DFT results

HSE06 with spin–orbit coupling gives holes in AgAl(SO4)2 (C2/m) a Seebeck coefficient at 900 K and a carrier concentration of 1e+18 cm⁻³ of 810 uV/K, a Seebeck coefficient at 900 K and a carrier concentration of 1e+19 cm⁻³ of 612 uV/K, a Seebeck coefficient at 900 K and a carrier concentration of 1e+20 cm⁻³ of 413 uV/K and a Seebeck coefficient at 900 K and a carrier concentration of 1e+21 cm⁻³ of 211 uV/K.

r²SCAN with spin–orbit coupling predicts that TiS (P-6m2) (remark: The undoped crystal's own electrons and holes change the coefficient by 10 μV/K or more up to 10²⁰ per cm³ at 300 K, up to 10²¹ at 600 K and up to 10²¹ at 900 K, and the second set's often at heavier doping and lower temperature too. Those values hang on the overlap, and on giving electrons and holes the same relaxation time. r2SCAN can close a real gap. HSE06 gives these bands no gap) has an intrinsic S at room temperature of 12 uV/K, an intrinsic S at 600 K of 28 uV/K and an intrinsic S at 900 K of 32 uV/K.

r2SCAN meta-GGA predicts that MgScGaO4 (Imma) (at a temperature of 300 K) has a κph of 29 W/m-K, a phonon thermal conductivity of the isotopically pure crystal of 29 W/m-K, a lattice thermal conductivity κL for 100 nm grains of 12 W/m-K, a lattice component of thermal diffusivity of 10 mm²/s, a CV/V of 2.83 MJ/(m³ K) and an anharmonic linewidth/frequency (heat-capacity-weighted, %) of 1.0.

r2SCAN meta-GGA predicts that SrAl2SiO3N2 (P212121) has a root-mean-square displacement of nitrogen atoms along a at 298 K of 0.066 Å, a r.m.s. amplitude of vibration of nitrogen parallel to the b axis at 298 K of 0.067 Å and a root mean square atomic displacement (N, ∥ c, 298 K) of 0.095 Å.